crystal	symmetry	system	theory	remark	result
HfV$_3$O$_6$	R$\bar{3}$	-2.4% equibiaxial strain in (0001), other strain components zero	GGA-PBEsol	doubtful: two programs disagree under PBEsol	strain energy E$_s$ 15.92 meV per atom
Zr$_2$PdMn$_3$Al$_2$	P3m1	FM spin arrangement	DFT-LDA	-	density of electronic states g(E) within roughly 0.2 eV on either side of the Fermi level 1.135 states/eV per atom; spin polarisation near the Fermi level -34.18 %; highest spin moment of any atom 2.936 μ_B
Zr6FeBi2	P-62m	-	WC	-	density of electronic states g(E) within roughly 0.2 eV on either side of the Fermi level 1.015 states/eV per atom
V$_2$MoTe$_6$	C2/m	under uniaxial strain of -0.75% in the [100] direction	DFT-LDA	doubtful	density of electronic states g(E) within roughly 0.2 eV on either side of the Fermi level 0.424 states/eV per atom